Calculated properties

Cu3S2Se (P3m1) by DFT-PBE → volume 19 A^3/atom